DFT results

1. beta-Si3N4, Au interstitial, charge -1, atom: Au with 5 Si at 2.61 to 3.09 Å and 9 N at 2.65 to 2.92 Å, part of the defect: r2SCAN QTAIM atomic charge of Au in the ground state -0.74 e
2. pseudomorphic Pd overlayer on bare θ-TaN(0001)-Ta: r2SCAN+rVV10 (remark: this method missed its lab check on wetting; the slab's magnetism may be an artefact; this method wrongly makes the bulk metal magnetic) energy cost per film atom of growing monolayer 1 from strain-free bulk metal (negative when wetting is favoured) -1.24 eV, ΔE per atom for adding monolayer 2 from unstrained bulk metal 0.12 eV, ΔE per atom for adding monolayer 3 from unstrained bulk metal 0.22 eV, change in surface energy on adding the first monolayer, relative to the bulk metal -2.68 J/m²